Ge on Si's site near the interface of SiO2 on Si0.75Ge0.25(001) strained to Si, 1.2 Å into the amorphous SiO2 from interface 1, at a site bonded to 4 O by hybrid DFT (HSE06) (remark: one site in one model; shallow levels aren't counted) → charge state stable throughout the band gap of Si0.75Ge0.25 0.00 e